Formula; Functional; Remark; Defect formation energy at the boundary minus that of the same defect in bulk TaN [eV]
diffusion of the O interstitial or interstitialcy along the (11-21) twin boundary in WC-type TaN; RPBE; not checked against measurements; -1.34